Simulation summary

* clean Ru(0001) surface, reaction MoCl5 → MoCl4* + Cl* at a full inhibitor layer of 3-hexyne (bound by hexyne → C6H9* + ½ H2; 3.2 per nm²), lateral cell area 1.57 nm², under 10 Pa of gas: transition-state theory on rev-vdW-DF2//r²SCAN+rVV10 (remark: not checked against measurements; an unconfirmed saddle; each molecule is taken to wait as the bound ion; the adsorbed precursor is ionized, so this holds only at about one per cell; with estimated vibrations) Arrhenius activation energy of the reaction from the adsorbed state (400 °C) 0.73 eV, log10 of the rate constant of the reaction from the adsorbed state in s⁻¹ (400 °C) 6.0, log10 of the forward rate per site in s⁻¹, ignoring the reverse reaction (400 °C) 1.7
* amorphous MoO₃ surface bearing 4.1 OH groups per square nanometer, a model of the native oxide on Mo metal, reaction O-H* + SiMe3(NMe2) → O-SiMe3* + HNMe2 (SiMe3(NMe2) = (dimethylamino)trimethylsilane), lateral cell area 1.46 nm², under 10 Pa of gas: transition-state theory on optB88-vdW//r²SCAN+rVV10 (remark: r2SCAN+rVV10 missed its lab check on sticking probabilities; a lower, reacted state exists; an electron probably moves on adsorption; from a constrained structure, not a true saddle; one patch of a glass that a learned potential made; the adsorbed molecule is an ion; with estimated vibrations) Arrhenius activation energy of the reaction from the adsorbed state (250 °C) 0.45 eV, log10 of the rate constant of the reaction from the adsorbed state in s⁻¹ (250 °C) 6.3
* AlN(0001) with 0.75 ML NH₂ + 0.25 ML NH₃ on the surface Al atoms, reaction N-H* + MoO2Br2 → N-MoO2Br* + HBr, lateral cell area 1.00 nm², under 10 Pa of gas: transition-state theory on rev-vdW-DF2//r²SCAN+rVV10 (remark: this method missed its lab check on sticking probabilities; includes a surface proton's move; the polar slab has an unscreened field) Arrhenius activation energy of the reaction from the adsorbed state (250 °C) 0.41 eV, log10 of the rate constant of the reaction from the adsorbed state in s⁻¹ (250 °C) 9.8
* TiN (100), bare, reaction [C4H9O3P]H* + MoO2Cl2 → [C4H9O3P]MoOCl2(OH)* at a full inhibitor layer of butylphosphonic acid (bound by BuPO3H2 → PC4H10O3* + ½ H2; 5.6 per nm²), lateral cell area 1.78 nm², under 10 Pa of gas: transition-state theory on r²SCAN+rVV10 (remark: not checked against measurements; a higher saddle may lie on the way; with estimated vibrations) Arrhenius activation energy of the reaction from the adsorbed state (400 °C) 2.29 eV, log10 of the prefactor of the reaction from the adsorbed state in s⁻¹ (400 °C) 10.5, log10 of the rate constant of the reaction from the adsorbed state in s⁻¹ (400 °C) -6.6, log10 of the reverse rate constant in s⁻¹ (400 °C) 12.4, log10 of the forward rate per site in s⁻¹, ignoring the reverse reaction (400 °C) -16.0
* clean W(110) surface, reaction Ru(EtCp)2 → C14H17Ru* + H* (by C-H scission; Ru(EtCp)2 = bis(ethylcyclopentadienyl)ruthenium) at a full inhibitor layer of ethanol (bound by EtOH → C2H5O* + ½ H2; 6.7 per nm²), lateral cell area 1.48 nm², under 10 Pa of gas: transition-state theory on r²SCAN+rVV10 (remark: not checked against measurements; an unconfirmed saddle; with estimated vibrations) Arrhenius activation energy of the reaction from the adsorbed state (250 °C) 1.87 eV, log10 of the prefactor of the reaction from the adsorbed state in s⁻¹ (250 °C) 12.6, log10 of the rate constant of the reaction from the adsorbed state in s⁻¹ (250 °C) -5.4, log10 of the reverse rate constant in s⁻¹ (250 °C) 9.3, log10 of the reaction probability per collision (250 °C) -18.5
* dimerized Si(100)-(2×1) surface saturated with one Cl atom per dimer atom, reaction Cl* + BuSH → SBu* + HCl (BuSH = butanethiol), lateral cell area 1.18 nm², under 10 Pa of gas: transition-state theory on rev-vdW-DF2//r²SCAN+rVV10 (remark: this method missed its lab check on sticking probabilities; the saddle covers only part of the step) Arrhenius activation energy of the reaction from the adsorbed state (250 °C) 0.63 eV, log10 of the rate constant of the reaction from the adsorbed state in s⁻¹ (250 °C) 4.8, log10 of the reverse rate constant in s⁻¹ (250 °C) 10.2, log10 of the reaction probability per collision (250 °C) -9.6
* OH-terminated amorphous SiO₂ (4.1 OH nm⁻²), reaction [C5H13O2Si]* + Mo(CO)6 → [C5H13O2Si]Mo(CO)5* + CO at a full inhibitor layer of trimethoxy(propyl)silane (bound by Si(nPr)(OMe)3 + H* → SiC5H13O2* + CH4O; 2.8 per nm²), lateral cell area 1.45 nm², under 10 Pa of gas: transition-state theory on ωB97M-V//r²SCAN+rVV10 (remark: not checked against measurements; one patch of a glass that a learned potential made; the slab has a lower form; with estimated vibrations) Arrhenius activation energy of the reaction from the adsorbed state (250 °C) 1.42 eV, log10 of the rate constant of the reaction from the adsorbed state in s⁻¹ (250 °C) -1.5, log10 of the reverse rate constant in s⁻¹ (250 °C) 9.2, log10 of the reaction probability per collision (250 °C) -14.4
* amorphous HfO2 with 6.7 OH per nm², reaction [C2H5O]* + HfCl4 → Cl* + [C2H5O]HfCl3 at a full inhibitor layer of ethanol (bound by EtOH + OH* → C2H5O* + H2O; 5.9 per nm²), less one molecule per cell,, 1.19 nm² cell, gas at 10 Pa: transition-state theory on rev-vdW-DF2//r²SCAN+rVV10 (remark: not checked against measurements; from a constrained structure, not a true saddle; one patch of a glass that a learned potential made; the top may be a constrained point on the way into the layer; with estimated vibrations) Arrhenius activation energy of the reaction from the adsorbed state (250 °C) 0.24 eV, log10 of the rate constant of the reaction from the adsorbed state in s⁻¹ (250 °C) 9.8, log10 of the reaction probability per collision (250 °C) -2.8